DFT results

formula  space group  system  functional  remark  result
orthorhombic LaTaO4  -  -  PBE  doubtful  hole mass (harmonic mean over directions) 2.761 m_e
MoSeTe  P6_3mc  -  GLLB-SC  -  hole mass (harmonic mean over directions) 1.082 m_e
CsKAgSbCl6  P4/nmm  -  PBE  doubtful: it includes the strain energy of another functional's geometry  energy of formation -1.37 eV per atom
Cd2Hg2ZnTe5  R3m  biaxially strained by -0.75% in the (0001) plane  PBE  -  volume 34.8 Å³ per atom
In3PAs2  P3m1  -  GFN1-xTB (tight binding)  without LO-TO splitting  top optical phonon 332 cm⁻¹
B2NP  Cmm2  at 2 GPa  r2SCAN+D3(BJ)  -  volume 12.1 Å³ per atom
Hf2ZrGe3N8  P1  -  PBE  -  calculated band gap 2.25 eV
TaW2  Fmmm  +1.5% uniaxial deformation along [010], cell otherwise fixed  PBE  -  mean distance to the nearest neighbour 2.755 Å; shortest distance from Ta to its first shell of neighbours 2.811 Å; longest distance from Ta to its first shell of neighbours 2.827 Å
Sc2Se2Te  -  ultrathin sheet, under an in-plane biaxial strain of +1.2%  HSEsol  -  calculated band gap 1.84 eV
Fe7Ni  C2/m  +2% biaxial strain in the (001) plane  WC  -  density of states within about 0.2 eV of the Fermi level 1.047 states/eV per atom; spin polarisation near the Fermi level 9.81 %; largest spin moment on one atom 2.195 μB
Ba2LaCu3O7  Pmmm  -  PBEsol  -  calculated band gap 0.00 eV
PdPt2Ni2  Imm2  -  PBEsol  -  net moment 0.48 μB per atom